Computed values

According to r²SCAN+rVV10, non-crystalline Si0.81La0.14Al0.05OxNy (N/(N+O) = 0.19) (remark: a learned potential made the glass) has a Cahill–Pohl κ_min at room temperature of 1.1 W m⁻¹ K⁻¹, a high-temperature minimum thermal conductivity (Cahill model) of 1.3 W m⁻¹ K⁻¹, a compressional wave velocity of 6.20 km s⁻¹ and a transverse sound velocity vt of 3.51 km s⁻¹.
At the r²SCAN+rVV10 level, amorphous C53Si26N14O7 at 2.955 g/cm³ (remark: a learned potential made the glass) shows a Cahill–Pohl κ_min at room temperature of 1.7 W m⁻¹ K⁻¹, a high-temperature minimum thermal conductivity (Cahill model) of 2.8 W m⁻¹ K⁻¹, a compressional wave velocity of 10.6 km s⁻¹ and a transverse sound velocity vt of 5.99 km s⁻¹.
At the r²SCAN+rVV10 level, a-(ZrO₂)₀.₅₉₉(La₂O₃)₀.₁₃(HfO₂)₀.₁₃₆(TiO₂)₀.₁₃₆ (remark: a learned potential made the glass) shows a Cahill–Pohl κ_min at room temperature of 0.94 W m⁻¹ K⁻¹, a high-temperature minimum thermal conductivity (Cahill model) of 1.1 W m⁻¹ K⁻¹, a compressional wave velocity of 5.34 km s⁻¹ and a transverse sound velocity vt of 2.71 km s⁻¹.
At the r²SCAN+rVV10 level, amorphous Si80La15Zr5 oxynitride with 35% N (remark: a learned potential made the glass) shows a Cahill–Pohl κ_min at room temperature of 1.2 W m⁻¹ K⁻¹, a high-temperature minimum thermal conductivity (Cahill model) of 1.4 W m⁻¹ K⁻¹, a compressional wave velocity of 6.52 km s⁻¹ and a transverse sound velocity vt of 3.67 km s⁻¹.
According to r²SCAN+rVV10, a-(SiO₂)₀.₇(GeO₂)₀.₃ (remark: a learned potential made the glass; the cells have voids) has a Cahill–Pohl κ_min at room temperature of 0.93 W m⁻¹ K⁻¹, a high-temperature minimum thermal conductivity (Cahill model) of 1.0 W m⁻¹ K⁻¹, a compressional wave velocity of 5.11 km s⁻¹ and a transverse sound velocity vt of 3.07 km s⁻¹.
According to r²SCAN+rVV10, a-(Al₂O₃)₀.₅₈₇(SrO)₀.₄₁₃ (remark: a learned potential made the glass) has a Cahill–Pohl κ_min at room temperature of 1.1 W m⁻¹ K⁻¹, a high-temperature minimum thermal conductivity (Cahill model) of 1.3 W m⁻¹ K⁻¹, a compressional wave velocity of 6.19 km s⁻¹ and a transverse sound velocity vt of 3.31 km s⁻¹.
At the r²SCAN+rVV10 level, a-Hf₀.₄₆Al₀.₄₄La₀.₀₅Si₀.₀₅O₁.₆₂₇N₀.₀₈₆ (remark: a learned potential made the glass) shows a Cahill–Pohl κ_min at room temperature of 1.0 W m⁻¹ K⁻¹, a high-temperature minimum thermal conductivity (Cahill model) of 1.2 W m⁻¹ K⁻¹, a compressional wave velocity of 5.30 km s⁻¹ and a transverse sound velocity vt of 2.83 km s⁻¹.
According to r²SCAN+rVV10, amorphous Hf74Si26 oxynitride with 43% N (remark: a learned potential made the glass) has a Cahill–Pohl κ_min at room temperature of 0.98 W m⁻¹ K⁻¹, a high-temperature minimum thermal conductivity (Cahill model) of 1.1 W m⁻¹ K⁻¹, a compressional wave velocity of 5.15 km s⁻¹ and a transverse sound velocity vt of 2.73 km s⁻¹.